DFT results

When NiPt2Au (R-3m, rhombohedral) is calculated with r2SCAN, the magnetic moment is 0.39 Bohr magnetons per atom.
When Pu2C2Cl (C2/c) is calculated with r2SCAN, the magnetic moment is 0.00 Bohr magnetons per atom.
We ran r2SCAN on Na4CuO3 (Cc, monoclinic) and found that its magnetic moment is 0.12 Bohr magnetons per atom.
We ran r2SCAN+rVV10 on C26H34N8NiO6S2 (P-1, triclinic) and found that its magnetic moment is 0.03 Bohr magnetons per atom.
When LaMnCoSi2 (I-4m2, tetragonal) is calculated with r2SCAN, the magnetic moment is 0.00 Bohr magnetons per atom.
We ran r2SCAN+rVV10 on C10H10Br2Cl4CoN2 (P-1, triclinic) and found that its magnetic moment is 0.10 Bohr magnetons per atom.
We ran r2SCAN on WFe4Ni (F-43m) and found that its magnetic moment is 1.29 Bohr magnetons per atom.
When Ti2Pd2InGa (P-6m2) is calculated with r2SCAN, the magnetic moment is 0.00 Bohr magnetons per atom.